Simulation summary

Compound  System  Method  Remark  Result
amorphous In-Zn oxide (In:Zn = 1:1)  O atom (bonded to 3 In; to 4 In without the defect; 3.47 Å from the defect) at an O vacancy (charge 0; the missing O was bonded to 3 In and 1 Zn; nearest metals In at 2.0 Å, In at 2.4 Å, Zn at 2.6 Å, In at 2.8 Å and Zn at 3.4 Å)  r2SCAN  such values missed their lab check; a learned potential made the glass  quadrupole coupling C_Q of ¹⁷O 4.90 MHz; field-gradient asymmetry η 0.40
amorphous InGaZnO4 of low density (5.24 g/cm³)  O atom (bonded to 1 In and 3 Zn; 2.96 Å from the defect) at interstitial H (charge +1; as a hydroxyl; nearest metals Ga at 2.4 Å, Zn at 2.7 Å, Zn at 2.9 Å, Zn at 2.9 Å and Ga at 3.1 Å)  HSE06 on r²SCAN geometries  such values missed their lab check; a learned potential made the glass  quadrupole coupling C_Q of ¹⁷O 3.56 MHz